First-principles data

Formula  Space group  System  Method  Remark  Result
cubic RbPbBr3  -  -  HSE06  -  V/N 41.9 Å3/atom
Sc2SnO2  #139  -  HSE06  -  average DOS within approximately ±0.4 eV of the Fermi level 0.106 states/eV per atom
RuSeTe  #14  (010) surface plane, 12.3 Å slab  HISS+SOC  doubtful: it includes the strain energy of another functional's geometry  surface energy σ 1.12 J/m^2
HfTi2Si2  P4/mbm  (101) surface, 7.5 Å film  r2SCAN  -  average DOS within approximately ±0.2 eV of the Fermi level 0.850 states/eV per atom
BaLa4  #139  -  r2SCAN  -  lattice parameter a 3.818 Å; unit-cell parameter c 28.08 Å; density 5.623 g/cm3; mean nearest-neighbour (NN) spacing 3.664 Å; minimum distance between any two atoms 3.625 Å
BeCdSe2  #26  (010) surface plane, 13.9 Å slab  HSE06  -  ionization energy 5.94 eV
In2Ga2N3As  #8  (010) surface plane, 8.5 Å slab  HSE06  -  ionization energy 5.19 eV
TiWNi2Si2  #11  (010) surface plane, 7.2 Å slab  LDA  -  electron work function 4.85 eV
Zr4C2TeSe  P-6m2  (11-20) surface, 5.2 Å film  PBEsol  -  surface energy σ 1.98 J/m^2
ScMnRuSi2  #119  neutral silicon vacancy (V_Si), cell size N_atoms = 25  HISS  -  average DOS within approximately ±0.4 eV of the Fermi level 0.345 states/eV per atom; spin polarization P close to the Fermi level -5.01 %; net magnetic moment of the simulation cell (spin only) 16.97 μ_B; maximum local spin moment 4.080 μ_B
rhombohedral perovskite LaCoO3  -  yttrium dopant on a lanthanum site (Y_La), site fraction 1/8  PET-MAD-S 1.6 (machine-learned potential)  -  substitutional energy 0.10 eV
InGaN2  Pmc21  (100) surface, 8.3 Å film  r2SCAN  -  surface energy σ 1.64 J/m^2